Ag2In2MgSr (space group P-3m1, trigonal) by HSE06 hybrid DFT (remark: doubtful: it includes the strain energy of another functional's geometry) → formation energy from the elements -0.29 eV atom⁻¹
AgF6K (space group R-3m, rhombohedral) by DFT-LDA → lowest ω_opt(Γ) (< 0 if imaginary) -76.43 cm-1
CrB-type scandium monosilicide (space group Cmcm, orthorhombic) by rMS-RPBEl → density of states within about 0.4 eV of the Fermi energy 0.494 states/eV per atom
AlCu2GaO4 (space group Pmma, orthorhombic), neutral Cu_Ga, 32-atom supercell by r2SCAN meta-GGA → total spin magnetic moment of the cell 2 μB, highest spin moment of any atom 0.894 μB
Mg2Pd9In (space group P4/mmm), Al substituting for In, 1 in 4 by PET-OMat-S (machine-learned potential) → substitutional energy -0.65 eV
ordered TaW0.5Mo0.5 (space group P4/mmm, tetragonal), (110) face, 6.8-Å-thick slab by PET-MAD-S 1.6 (machine-learned potential) → surface energy per unit area 2.99 J m⁻²
Cl3FrTl, (110)-oriented slab, t ≈ 8 Å, outermost Cl atoms replaced with F by DFT (PBEsol) → ionization potential (IP) 6.04 eV
GaInSTe (space group Pm, monoclinic) by HSE06+D3(BJ) (remark: doubtful: it includes the strain energy of another functional's geometry) → enthalpy of mixing ΔH_mix from the R3m end members Ga2TeS and In2TeS 12.22 meV per atom
C5Si2Ta2Ti (space group P3m1, trigonal), B_C (next to 4 Si), 1 out of 15 by r2SCAN meta-GGA → density of states within about 0.4 eV of the Fermi energy 0.248 states/eV per atom
ordered Cs0.8K0.2H (space group R-3m, rhombohedral), (11-20) face, 6.5-Å-thick slab by DFT-LDA → surface energy per unit area 0.35 J m⁻²
CdPb2S3 (space group Imm2, orthorhombic) by DFT-LDA → computed minimum direct energy gap 1.131 eV
MgPb3SnS5 (space group R3m), (11-20) surface, 4.0 Å film by r2SCAN meta-GGA → average distance from each atom to its closest neighbor 2.600 Å, distance between the top and bottom atomic planes of the slab 2.244 Å, shortest interatomic distance 2.494 Å
Co2Ni2Pt, (001)-oriented slab, ~8 Å slab cut parallel to {110} of the tetragonal parent structure, with Pd occupying the outermost Co sites by DFT-LDA → electron work function 4.84 eV
AgMgPdZr (space group F-43m, cubic), neutral Ag_Zr, 32-atom supercell by r²SCAN+D3(BJ) → density of states within about 0.4 eV of the Fermi energy 0.592 states/eV per atom
Ni3In (space group P63/mmc), Co substituting for Ni, 1 in 18 by HSE06 hybrid DFT → density of states within about 0.4 eV of the Fermi energy 0.330 states/eV per atom, near-E_F spin polarization -21.27 %, total spin magnetic moment of the cell 11.1 μB, highest spin moment of any atom 2.163 μB
RuO2 (space group P42/mnm), P substituting for Ru, 1 in 8 by BLYP → density of states within about 0.4 eV of the Fermi energy 0.652 states/eV per atom
RbIrTe2 (space group R-3m), (11-20) surface, 10.3 Å film by HSE06 hybrid DFT → electron affinity χ 2.89 eV
Mg5Ag4Cu (space group P4/mmm), Ni substituting for Ag (8-fold site), 1 in 16 by DFT (PBEsol) → density of states within about 0.4 eV of the Fermi energy 0.292 states/eV per atom
NbZr2 (space group P4/nmm, tetragonal), (100) face, 8.3-Å-thick slab by optB88-vdW (remark: doubtful: it includes the strain energy of another functional's geometry) → surface energy per unit area 1.88 J m⁻²
LaO6SbSr2 (space group P2_1/c, monoclinic), neutral V_Sr, 40-atom supercell by r2SCAN meta-GGA → total spin magnetic moment of the cell 2 μB, highest spin moment of any atom 0.247 μB
BaLaNO (space group R3m, rhombohedral) by DFT (PBEsol) (remark: without LO-TO splitting) → top zone-centre optical mode 443 cm-1
NbS4W (space group P2/m, monoclinic) by SCAN+rVV10 → density of states within about 0.4 eV of the Fermi energy 0.448 states/eV per atom
GaMgPd (space group I4mm, tetragonal), neutral Pd_Ga, supercell size: 27 atoms, reference: pure elements by DFT (PBEsol) → formation energy -0.20 eV
Br5Fr4Rb (space group Immm, orthorhombic), (010) face, 14.5-Å-thick slab by PET-MAD-S 1.6 (machine-learned potential) → surface energy per unit area 0.09 J m⁻²
AgGaO4Zn2 (space group I-42m, tetragonal) by SevenNet-0 (machine-learned potential) → elastic stiffness coefficient c44 39.06 GPa, Poisson's ratio ν_H in the Hill approximation 0.389, speed of sound (longitudinal, polycrystalline) 5.154 km/s, polycrystalline transverse sound velocity 2.199 km/s, Debye temperature derived from elastic moduli 313.0 K
Nb3Au2 (space group I4/mmm), Co substituting for Au, 1 in 10 by HSE06 hybrid DFT → substitutional energy 1.49 eV
CaZnSn (space group P63mc), (10-10) surface, 4.0 Å film by HSE06 hybrid DFT (remark: doubtful: it includes the strain energy of another functional's geometry) → surface energy per unit area 0.91 J m⁻²
IrPtW2 (space group P4/mmm, tetragonal), (110) face, 5.8-Å-thick slab by DFT (PBEsol) → surface energy per unit area 3.52 J m⁻²
Al2Ga2InSb5 (space group Imm2, orthorhombic) by DFT (PBEsol) → hole conductivity effective mass (directional harmonic mean) 0.070 m_e, maximum phonon frequency at Γ (simulation cell) 314.8 cm-1, median of the optical transition energies 3.060 eV, enthalpy of mixing ΔH_mix from the Imm2 end members InAl4Sb5 and InGa4Sb5 3.073 meV per atom
BaPd2Sr2 (space group Cmc2_1, orthorhombic) by PET-MAD-S 1.6 (machine-learned potential) → formation energy from the elements -0.52 eV atom⁻¹
FeHf2V3 (space group R-3m, rhombohedral) by vdW-DF-cx → density of states within about 0.4 eV of the Fermi energy 1.022 states/eV per atom
CaCo2BP (space group I4mm), Fe substituting for Co, 1 in 10 by HSE06 hybrid DFT → density of states within about 0.4 eV of the Fermi energy 0.231 states/eV per atom